Calculated properties

r2SCAN+rVV10 gives the reaction Cl* → Cl(g) (desorption of a radical) at a surface Si atom at a step's edge on 4H-SiC(0001̄) with bilayer-height steps and H termination away from the reaction site (H* on an Si next to the site, 2.62 nm² cell) a length of the Si-Cl bond before it breaks of 2.12 Å.